DFT results

We ran r2SCAN on an O atom (bonded to 2 In, 1 Ga and 1 Zn; 3.68 Å from the defect) at an O vacancy holding one H (charge -1; as H on metal; the missing O was bonded to 2 Ga and 1 Zn; nearest metals Zn at 1.5 Å, Ga at 1.7 Å, Ga at 2.1 Å, In at 3.3 Å and In at 3.8 Å) in amorphous InGaZnO4 of low density (5.24 g/cm³) (remark: such values missed their lab check; a learned potential made the glass; metals trap two of the electrons, and in HSE06 such forms are almost never as stable as charge +1) and found that its electric quadrupole coupling constant C_Q of the O-17 nucleus is -2.22 MHz and its EFG tensor asymmetry is 0.72.